| compound | space group | case | functional | remark | result |
|---|---|---|---|---|---|
| (3-aminopropyl)triethoxysilane adsorbed on Si(100)-(2×1), with one OH and one H on each dimer, and every OH on the same side of the row | - | molecular adsorption, coverage 0.42 nm⁻² | RPBE-D3//r²SCAN+rVV10 | not checked against measurements | adsorption energy, defined as E(adsorbate/surface) − E(surface) − E(free adsorbate) -1.28 eV |
| Ru | P6₃/mmc | freestanding nanowire (growth direction [2-1-10], diameter 0.8 nm), 10 atoms/cell | PBEsol on rescaled r²SCAN geometries | functionals differ widely on its moments | highest atom-resolved magnetic moment 0.00 μ_B |
| amorphous SiO2 with 4.1 OH per nm² | - | reaction O-H* + Ru(C6H6)(chd) → O-Ru(C6H6)(chd·H)* (Ru(C6H6)(chd) = (benzene)(1,3-cyclohexadiene)ruthenium) at a full inhibitor layer of (dimethylamino)trimethylsilane (bound by SiMe3(NMe2) + H* → SiC3H9* + C2H7N; 2.8 per nm²), 1.45 nm² cell, gas at 10 Pa | transition-state theory on r²SCAN+rVV10 | not checked against measurements; a spectator ligand has slipped on or left its metal; one patch of a glass that a learned potential made; the slab has a lower form; with estimated vibrations | Arrhenius activation energy at 250 °C, relative to the adsorbed state 3.43 eV; log10 of the forward prefactor in s⁻¹ at 250 °C, with the adsorbed state as the initial state 12.5; log k (base 10, k in s⁻¹) for the surface reaction from the adsorbed state at 250 °C -20.5; common logarithm of the rate coefficient for the reverse process (per second) at 250 °C 9.6; log10 of the forward turnover frequency in s⁻¹ at 250 °C, neglecting the reverse reaction -29.2 |
| gas-phase dissociation BCl(OtBu) → B(OtBu) + Cl | - | - | B2GP-PLYP-D3(BJ)//ωB97X-D3(BJ) | not checked against measurements | bond strength (BDE, 0 K) 3.13 eV |
| etch reaction of Si(SiH₃)₂(OH)-SiH₃ with NH₄⁺/F⁻ (silicon cluster model, Si-Si bond breaking, aqueous) | - | explicit solvation by 3 extra waters, 1 molar etchant in preassociated form, associative channel | ωB97M-V/C-PCM//B3LYP-D4 | this method missed its lab check | free energy of the pre-reaction complex with respect to the isolated reactants at 25 °C 18.9 kJ mol⁻¹; relative Gibbs energy of TS1 (Si-F formation, 25 °C, separated reactants taken as zero) 44.3 kJ mol⁻¹; Gibbs free energy of the first intermediate (adduct) relative to the separated reactants at 25 °C 34.3 kJ mol⁻¹; G(INT2) − G(separated reactants) at 25 °C (bond broken, new group on the center) 62.8 kJ mol⁻¹; free energy of the product complex with respect to the isolated reactants at 25 °C -61.7 kJ mol⁻¹ |
| hydroxylated rutile SnO2(110), with 4.7 terminal OH and 4.7 bridging OH per nm² | - | band of the O-H stretch of hydrogen-bonded OH bonded to two Sn (6 modes per cell), A_cell = 1.3 nm² | r²SCAN+rVV10 | such values missed their lab check in r2SCAN+rVV10 | harmonic freq. (intensity-weighted avg.) 2949 cm-1; vibrational wavenumber in the harmonic approximation with hydrogen exchanged for deuterium 2154 cm-1 |
| the 180° domain wall on (21-30) in wurtzite BN | - | an IDB* with a kink every 2½ cells, whose step moves those kinks, at -4% biaxial strain across the polar axis | r2SCAN | not checked against measurements | domain-wall energy 1077.6 mJ/m²; domain-wall motion barrier per unit wall area 689.4 mJ/m²; ΔP (across the wall) 455.0 μC/cm2 |
| ZnO | - | interstitial copper atom, defect charge +1, concentration 1e20 cm⁻³, carrier-phonon scattering not included | HSE06 (partly with r²SCAN force constants) + T-matrix and Boltzmann transport | the same calculation in r2SCAN missed its lab check on dopants that give free carriers; the defect's scattering is probably a little low | κ_lat perpendicular to c at 300 K 32.4 W/m-K; lattice contribution to the thermal conductivity in the c direction at 300 K 33.9 W/m-K |
| corundum-type Ga₂O₃ | - | lanthanum replacing gallium | HSE06 | - | nearest-neighbour La–O distance, charge state +3 2.21 Å; off-centre displacement of the La atom at charge +3 0.63 Å; nearest-neighbour La–O distance, charge state +1 2.19 Å; off-centre displacement of the La atom at charge +1 0.51 Å; nearest-neighbour La–O distance, charge state 0 2.18 Å; off-centre displacement of the La atom at charge 0 0.49 Å |
| gaseous WCl5 | - | name: tungsten pentachloride | binary-encounter-Bethe (BEB) theory on Hartree-Fock orbitals with an ωB97M-V threshold | not checked against measurements; Hartree-Fock's electronic state may differ from DFT's | total electron-impact ionization cross section at 10 eV 0.0750 Å²; total electron-impact ionization cross section at 12 eV 0.224 Å²; total electron-impact ionization cross section at 15 eV 1.67 Å²; total electron-impact ionization cross section at 20 eV 6.13 Å²; total electron-impact ionization cross section at 30 eV 12.3 Å²; total electron-impact ionization cross section at 50 eV 17.4 Å² |
| Ru solute at the Σ13 (510)/[001] symmetrical tilt grain boundary of bcc Mo | - | solute on the Mo site 3.0 Å away from the interface plane, boundary area of 0.76 nm² per solute atom | r2SCAN | this method missed its lab check | impurity segregation energy with respect to the substitutional position in bulk Mo (negative = attractive) -0.26 eV |
| gas-phase dissociation SiCpH → SiH + Cp | - | - | B2GP-PLYP-D3(BJ)//ωB97X-D3(BJ) | not checked against measurements | bond strength (BDE, 0 K) 3.13 eV |
| clean (111) surface of aluminum | - | O atom (in Cl2MoO2; bonded to Mo, and to 3 Al of the surface; one of 2 alike) of reacted MoO2Cl2 (split into ClMo (on Al), 2 × O (on Al) and Cl (on Al)), θ = 0.91 nm⁻² | RPBE ΔSCF on r²SCAN+rVV10 geometries | not checked against measurements; other products may be lower | O 1s CLS vs. Mo-bonded O in gas-phase MoO₂Cl₂ (WF of the adsorbate-free surface added) -3.16 eV |
| CaSi | Cmcm | 0.2 atomic percent excess silicon | PBEsol + transition-state theory with r²SCAN vibrations | the same calculation in r2SCAN missed its lab check on diffusion in compounds; a lower path may exist | E_a(D_f.u., ∥ b, 300 °C) for net transport of whole formula units, non-tracer 1.78 eV; log10 of the mass-transport (not tracer) diffusion coefficient of whole formula units in cm²/s at 100 °C along the b axis -26.1; log10 of the mass-transport (not tracer) diffusion coefficient of whole formula units in cm²/s at 300 °C along the b axis -17.6; log10 of the mass-transport (not tracer) diffusion coefficient of whole formula units in cm²/s at 400 °C along the b axis -15.3 |
| gaseous BMe2(O2CH) | - | name: (formato)dimethylborane | binary-encounter-Bethe (BEB) theory on Hartree-Fock orbitals with an ωB97M-V threshold | not checked against measurements | total electron-impact ionization cross section at 100 eV 11.6 Å²; total electron-impact ionization cross section at 200 eV 9.54 Å²; total electron-impact ionization cross section at 500 eV 5.77 Å²; total electron-impact ionization cross section at 1000 eV 3.54 Å² |
| gaseous InMe3(SMe2)⁻ | - | doublet, in loosely held pieces, anion of: (dimethyl sulfide)trimethylindium | ωB97X-D3(BJ) | the ion is at best metastable | closest In-C distance 2.234 Å; R_In–S 5.035 Å |
| reaction Al(MeCp)(CH3)* → Al(CH3)* + (MeCp)* on Al/Sc-terminated Al3Sc(111) | - | - | optB88-vdW//rev-vdW-DF2 | this method puts whole depositions too far uphill | reaction energy relative to isolated adsorbed species, without coadsorbate interactions -0.81 eV |
| interstitial O near the interface of amorphous Al2O3 on amorphous InGaZnO4 | - | 0.8 Å into the amorphous InGaZnO4 from interface 1, bonded to 1 O at charge +2, bonded to 1 Al + 1 Ga + 1 Zn at charge -2 | HSE06 | one site in one model; a metastable level; the glass itself may hold the carrier; includes a wider rearrangement of the stack; the defect moves or rebonds away from this site; not converged with the cell's size; this method missed its lab check | -1/-2 CTL referenced to the VBM of amorphous Al₂O₃ 0.31 eV; energy from the -1/-2 transition level up to the amorphous Al₂O₃ CBM 5.13 eV |
| SiH₂Cl₂* dissociation to SiHCl₂* + H* over Si-precovered, Si-terminated CoSi₂(111) (16.1 adatoms/nm²) | - | lateral cell area: 1.12 nm² | RPBE//rev-vdW-DF2 | not checked against measurements | reaction energy relative to isolated adsorbed species, without coadsorbate interactions -0.66 eV |
| the (11-22)[1-100] symmetric tilt grain boundary in hcp Hf | - | - | r2SCAN | not checked against measurements; the boundary is a wide layer | work of separation 3.90 J m⁻² |
| monoclinic TaS3 | P21/m | r2SCAN structure, axes b < a < c | r2SCAN | without dispersion, so weakly bound layers or chains may lie too far apart | ρ·λ (constant-MFP model, with ρ taken as 3/Tr σ) 66.8 ×10⁻¹⁶ Ω m² |
| GeH₂ → GeH + H (gas phase) | - | - | B2GP-PLYP-D3(BJ)//ωB97X-D3(BJ) | not checked against measurements | bond strength (BDE, 0 K) 2.83 eV |
| amorphous WO3 with 4.1 OH per nm² (a model of tungsten's native oxide) | - | reaction O-H* + Ru(tmm)(CO)3 → O-Ru(CO)3(tmm·H)* (Ru(tmm)(CO)3 = tricarbonyl(trimethylenemethane)ruthenium) at a full inhibitor layer of (dimethylamino)trimethylsilane (bound by SiMe3(NMe2) + H* → SiC3H9* + C2H7N; 2.7 per nm²), 1.46 nm² cell | optB88-vdW//r²SCAN+rVV10 | not checked against measurements; one patch of a glass that a learned potential made | final-state energy with products adsorbed, relative to reactants at infinite separation 2.11 eV |
| m-HfO₂ | - | interstitial ruthenium atom, charge state 0 | r2SCAN | such values missed their lab check | average initial-state O 1s core-level shift (CLS, binding-energy scale) from pristine bulk for 2 atoms in the shell 2.1 Å from the defect center, lower in value of the shell's 2 environments 0.58 eV; oxygen 1s initial-state chemical shift in binding energy, referenced to the perfect lattice and averaged over the 2 atoms in the higher-valued of 2 distinct sets lying 2.1 Å from the centre of the defect 0.66 eV; initial-state O 1s core-level binding energy shift relative to the pristine crystal for an atom 2.7 Å from the defect center -0.09 eV; initial-state O 1s core-level binding energy shift relative to the pristine crystal for an atom 2.9 Å from the defect center -0.15 eV; O 1s ΔBE (initial state, defective minus perfect crystal, 2-atom average at 3.2 Å from the defect center) -0.04 eV; initial-state O 1s core-level binding energy shift relative to the pristine crystal for an atom 3.3 Å from the defect center 0.03 eV |